| crystal | space group | method | remark | ΔH_mix relative to Ir4Rh3 (I4/mmm) and Ir4Ag3 (I4/mmm) [meV atom⁻¹] |
|---|---|---|---|---|
| Rh2AgIr4 | No. 38 | BEEF-vdW | doubtful: it includes the strain energy of another functional's geometry | 110.6 |